| crystal | symmetry | system | method | volume per atom [Å³/atom] |
|---|---|---|---|---|
| GaInPAs | P3m1 | - | PET-OMAD-S (machine-learned potential) | 24.1 |
| Sc5InN6 | C2/m | +0.8% biaxial strain in the (001) plane | PBE | 11.9 |